First-principles data

* elementary step HI* → H* + I* on the (111) surface of NiSi terminated by both Ni and Si, pre-covered with 6.0 I per nm², 1.16 nm² cell: harmonic transition-state theory on optB88-vdW//rev-vdW-DF2 (remark: the same calculation in rev-vdW-DF2 missed its lab check on clean surfaces' barriers) log10(reaction probability per collision from the gas) at 300 °C, site blocking by the layer ignored -6.3